Ta3Nb3Sn2 in R-3 | DFT (PBE) | Young's modulus 57 GPa
Co4Cr16O39 in Pmm2 | r2SCAN+U | Young's modulus 286 GPa
Ba5O10H2 in P1, No. 1 | r2SCAN meta-GGA | Young's modulus 81 GPa
CrVC2 in R-3m, No. 166 | r2SCAN meta-GGA | Young's modulus 491 GPa
AlB2-type LuB2 in P6/mmm, No. 191, no spin | r2SCAN meta-GGA | Young's modulus 415 GPa
Cu6LaCa2 in P6/mmm, No. 191 | r2SCAN meta-GGA | Young's modulus 54.3 GPa
GdAuGa in Pnma | r2SCAN meta-GGA | Young's modulus 123 GPa